First-principles data

According to DFT (r2SCAN), ordered LiMg0.5Cd0.5Bi in P-4m2, tetragonal has a length of lattice vector a of 4.823 angstrom and a cell parameter along the c axis of 6.807 angstrom.
At the DFT (PBEsol) level, Ge6SiC in Cm, monoclinic shows a density of states N(E) averaged over approximately EF ± 0.2 eV of 0.106 states/eV per atom.
At the hybrid DFT (HSE06) level, the (001) surface of LaAlGe2 in Cmcm (11.8 Å film) (remark: doubtful: it includes the strain energy of another functional's geometry) shows a surface formation energy of 0.53 J/m².
According to DFT (r2SCAN), a neutral strontium vacancy defect (4-fold site) in Sr5Ag3 in Fmmm, orthorhombic (supercell of 32 atoms, under strontium-rich conditions) has an E_form of 0.74 eV.
According to HISS, Ta2Sn4Pt2PSe15 in Cm, monoclinic (closely spaced dopants) (remark: doubtful: it includes the strain energy of another functional's geometry) has a defect pairing energy (negative when pairing is favourable) of -0.206 eV.
At the DFT (r2SCAN) level, yttrium incorporated on the barium sublattice in rhombohedral barium bismuth oxide (1-in-6 replacement) shows a ΔE_sub of -1.46 eV.
At the DFT (r2SCAN) level, Cu substituting for Zn in ZnInGeAs3 in Cm (1 in 6) shows a ΔE_sub of 0.98 eV.
At the DFT (r2SCAN) level, MgFe2 in P6_3/mmc, hexagonal shows a length of lattice vector a of 4.994 angstrom and a cell parameter along the c axis of 8.049 angstrom.